## TiPtSi (space group Pnma, orthorhombic)
AM05 results
remark: doubtful: it includes the strain energy of another functional's geometry
formation energy: -1.08 eV/atom